1. Hf₅Ta₂ [I4/mmm, no. 139]: rMS-RPBEl ΔHf 0.10 eV/atom
2. NiPt₃Zr₄Ge₄ [R3m, no. 160]: PET-OMat-S (machine-learned potential) ΔHf -0.94 eV/atom
3. HgSe [P42/mnm]: LDA ΔHf -0.15 eV/atom; vs expt.: HgSe (sphalerite, F-43m): formation enthalpy = -58.6 kJ/mol
4. GaGe₂Bi [I-42d, no. 122]: r2SCAN+SOC (remark: doubtful: it includes the strain energy of another functional's geometry) ΔHf 0.12 eV/atom
5. Cd2MnCl6 [P-31m]: r2SCAN+rVV10 ΔHf -1.51 eV/atom
6. NiMoGe [P-6m2, no. 187]: SCAN+rVV10 ΔHf -0.10 eV/atom
7. barium selenide [P6₃/mmc, no. 194]: r2SCAN ΔHf -2.32 eV/atom; vs expt.: BaSe (Fm-3m): formation enthalpy = -89 kcal/mol (298.15 K)
8. WTa₂CN₂ [Cm, no. 8]: LDA (remark: doubtful: it includes the strain energy of another functional's geometry) ΔHf -1.23 eV/atom
9. GaCuRh₂ [Fm-3m, no. 225]: RPA@r2SCAN ΔHf -0.41 eV/atom
10. PdHfMg [P4/nmm, no. 129]: SevenNet-l3i5 (machine-learned potential) ΔHf -0.53 eV/atom
11. HfSe₂I₂ [C2/m, no. 12]: GAM (remark: doubtful: it includes the strain energy of another functional's geometry) ΔHf -0.64 eV/atom
12. CuK₄CsO₂Se [P4/mmm, no. 123]: MACE-MPA-0 (machine-learned potential) ΔHf -1.13 eV/atom